Simulation summary

We ran LDA on the Al₅PSb₄ (100) surface in I4̄ (4.7 Å thick layer) (remark: doubtful: it includes the strain energy of another functional's geometry) and found that its specific surface energy is 0.93 J/m2.
We ran HISS on the CaPt₂ScTi (100) surface in I4̄m2 (10.9 Å thick layer) (remark: doubtful: it includes the strain energy of another functional's geometry) and found that its specific surface energy is 1.37 J/m2.
We ran r2SCAN on the (100) surface of RuRh4Pt4 in I4/mmm (8.2 Å film) and found that its specific surface energy is 2.37 J/m2.
When the AlMo (100) surface in P4/nmm (4.8 Å thick layer) is calculated with r2SCAN+SOC, the specific surface energy is 2.77 J/m2.
We ran PET-OMAD-S (machine-learned potential) on the Au₂CaMg (110) surface in P4/mmm (7.2 Å thick layer) and found that its specific surface energy is 0.66 J/m2.
We ran HSE06 on the ClNaO₂ (100) surface in C2/c (11.6 Å thick layer) and found that its specific surface energy is 0.15 J/m2.
When the oP10-B₄Cr (001) surface (4.2 Å thick layer) is calculated with BEEF-vdW (remark: doubtful: it includes the strain energy of another functional's geometry), the specific surface energy is 3.36 J/m2.
When the HfSi₂Zr (110) surface in P4/mmm (5.3 Å thick layer) is calculated with PET-OMAD-S (machine-learned potential), the specific surface energy is 1.23 J/m2.
We ran r2SCAN+rVV10 on the Al₆Cu₅Ni (010) surface in Cmmm (6.2 Å thick layer) and found that its specific surface energy is 1.25 J/m2.
When the Fe₂NiPd₃ (100) surface in C2/m (7.9 Å thick layer) is calculated with PET-OMat-S (machine-learned potential), the specific surface energy is 1.80 J/m2.
We ran r2SCAN+SOC on the BIrNSr (100) surface in P4/nmm (5.6 Å thick layer) (remark: doubtful: it includes the strain energy of another functional's geometry) and found that its specific surface energy is 1.65 J/m2.
We ran PBEsol on the AlPd₂ScSr (100) surface in I4̄m2 (6.4 Å thick layer) and found that its specific surface energy is 1.15 J/m2.
When the (110) surface of cubic BaF2 in Fm-3m (10.9 Å film) is calculated with PET-MAD-S 1.6 (machine-learned potential), the specific surface energy is 0.53 J/m2. In the lab, BaF2 (fluorite, Fm-3m) shows a surface energy of 0.28 J/m² (controlled cleavage).
We ran HSE06 on the Ba₂LiO₆Ru (110) surface in Fm3̄m (11.3 Å thick layer) (remark: doubtful: it includes the strain energy of another functional's geometry) and found that its specific surface energy is 0.38 J/m2.
When the (001) surface of Ba2Sr3Ca4 in C2/m (8.6 Å film) is calculated with r2SCAN+SOC (remark: doubtful: it includes the strain energy of another functional's geometry), the specific surface energy is 0.42 J/m2.
When the (010) surface of RuNiCu in Imm2 (3.6 Å film) is calculated with LDA (remark: doubtful: it includes the strain energy of another functional's geometry), the specific surface energy is 2.63 J/m2.
We ran PET-OMat-S (machine-learned potential) on the CrGa₂Sb₂ (010) surface in Ibam (17.5 Å thick layer) and found that its specific surface energy is 0.23 J/m2.
When the Nb₂O₈TiW (010) surface in Cmmm (10.3 Å thick layer) is calculated with N12 (remark: doubtful: it includes the strain energy of another functional's geometry), the specific surface energy is 0.82 J/m2.
When the (010) surface of Cs2PbZn2S4 in C2/m (6.1 Å film) is calculated with PBEsol+D3(BJ) (remark: doubtful: it includes the strain energy of another functional's geometry), the specific surface energy is 0.72 J/m2.
We ran LDA on the HgS₃Zn₂ (100) surface in Imm2 (7.8 Å thick layer) (remark: doubtful: it includes the strain energy of another functional's geometry) and found that its specific surface energy is 0.58 J/m2.
When the Ca₄Se₅Y (001) surface in I4/mmm (14.6 Å thick layer) is calculated with HSE06 (remark: doubtful: it includes the strain energy of another functional's geometry), the specific surface energy is 0.39 J/m2.
We ran WC on the (11-20) surface of SnGeSeTe in R3m (8.4 Å film) (remark: doubtful: it includes the strain energy of another functional's geometry) and found that its specific surface energy is 0.34 J/m2.
When the Au₄InPd (100) surface in C2/m (13.0 Å thick layer) is calculated with HSE06 (remark: doubtful: it includes the strain energy of another functional's geometry), the specific surface energy is 0.99 J/m2.
When the GaTi₃ (100) surface in Pmmn (6.9 Å thick layer) is calculated with HSE06 (remark: doubtful: it includes the strain energy of another functional's geometry), the specific surface energy is 2.16 J/m2.
We ran HSE06 on the IrPd₂Te₆ (101̄0) surface in P3̄1m (12.3 Å thick layer) (remark: doubtful: it includes the strain energy of another functional's geometry) and found that its specific surface energy is 0.59 J/m2.
We ran r2SCAN on the Pb₃S₂Se (100) surface in Immm (6.3 Å thick layer) and found that its specific surface energy is 0.64 J/m2.
When the InMg₂PtSr (100) surface in I4mm (13.1 Å thick layer) is calculated with LDA (remark: doubtful: it includes the strain energy of another functional's geometry), the specific surface energy is 1.03 J/m2.
We ran r2SCAN on the (001) surface of Nb3CN2 in Immm (14.1 Å film) and found that its specific surface energy is 2.00 J/m2.
We ran BLYP on the AuSr₂ (001) surface in Pnnm (9.0 Å thick layer) (remark: doubtful: it includes the strain energy of another functional's geometry) and found that its specific surface energy is 0.36 J/m2.
When the OSc₂Zr (100) surface in Cmmm (4.8 Å thick layer) is calculated with MACE-MPA-0 (machine-learned potential), the specific surface energy is 1.08 J/m2.
When the Se₈Sn₂Zr₃ (110) surface in C2/m (13.3 Å thick layer) is calculated with PET-OMAD-S (machine-learned potential), the specific surface energy is 0.38 J/m2.
When the HfMg₃N₆Ti₂ (010) surface in C2/m (9.2 Å thick layer) is calculated with PET-OMAD-S+D3(BJ) (machine-learned potential), the specific surface energy is 3.18 J/m2.